Computed values

DFT-r2SCAN gives YCu2Zn10 (space group Fmmm) an interband contribution to ε$_2$ at 0.5 eV of 101, an interband contribution to ε$_2$ at 0.75 eV of 69, an interband contribution to ε$_2$ at 1 eV of 41, an interband contribution to ε$_2$ at 1.25 eV of 28, an interband contribution to ε$_2$ at 1.5 eV of 25 and an interband contribution to ε$_2$ at 2 eV of 22.
DFT-r2SCAN predicts that Ta$_5$Al$_3$ (space group C2/m) has an interband contribution to ε$_2$ at 3 eV of 19 and an interband contribution to ε$_2$ at 5 eV of 8.8.
DFT-r2SCAN gives ZrPd7Ga2 (space group I4/mmm) an interband contribution to ε$_2$ at 0.5 eV of 29, an interband contribution to ε$_2$ at 0.75 eV of 25, an interband contribution to ε$_2$ at 1 eV of 25, an interband contribution to ε$_2$ at 1.25 eV of 21, an interband contribution to ε$_2$ at 1.5 eV of 40 and an interband contribution to ε$_2$ at 2 eV of 34.
DFT-r2SCAN predicts that Cu$_5$Au$_2$Zn$_5$ (space group C2/m) has an interband contribution to ε$_2$ at 0.5 eV of 73, an interband contribution to ε$_2$ at 0.75 eV of 29, an interband contribution to ε$_2$ at 1 eV of 15, an interband contribution to ε$_2$ at 1.25 eV of 12, an interband contribution to ε$_2$ at 1.5 eV of 6.8 and an interband contribution to ε$_2$ at 2 eV of 4.3.
DFT-r2SCAN gives PdPt$_8$Cu$_2$ (space group C2/m) an interband contribution to ε$_2$ at 0.5 eV of 221, an interband contribution to ε$_2$ at 0.75 eV of 127, an interband contribution to ε$_2$ at 1 eV of 81, an interband contribution to ε$_2$ at 1.25 eV of 53, an interband contribution to ε$_2$ at 1.5 eV of 38 and an interband contribution to ε$_2$ at 2 eV of 23.
DFT-r2SCAN gives V$_6$WGe (space group Pm$\bar{3}$) an interband contribution to ε$_2$ at 0.5 eV of 119, an interband contribution to ε$_2$ at 0.75 eV of 118, an interband contribution to ε$_2$ at 1 eV of 72, an interband contribution to ε$_2$ at 1.25 eV of 52, an interband contribution to ε$_2$ at 1.5 eV of 35 and an interband contribution to ε$_2$ at 2 eV of 29.
DFT-r2SCAN predicts that Sc3Pd4Ga (space group P4/mmm) has an interband contribution to ε$_2$ at 0.5 eV of 73, an interband contribution to ε$_2$ at 0.75 eV of 48, an interband contribution to ε$_2$ at 1 eV of 26, an interband contribution to ε$_2$ at 1.25 eV of 17, an interband contribution to ε$_2$ at 1.5 eV of 10 and an interband contribution to ε$_2$ at 2 eV of 5.2.
DFT-r2SCAN gives NdAu2In (space group Fm-3m) an interband contribution to ε$_2$ at 0.5 eV of 52, an interband contribution to ε$_2$ at 0.75 eV of 59, an interband contribution to ε$_2$ at 1 eV of 46, an interband contribution to ε$_2$ at 1.25 eV of 38, an interband contribution to ε$_2$ at 1.5 eV of 31 and an interband contribution to ε$_2$ at 2 eV of 9.7.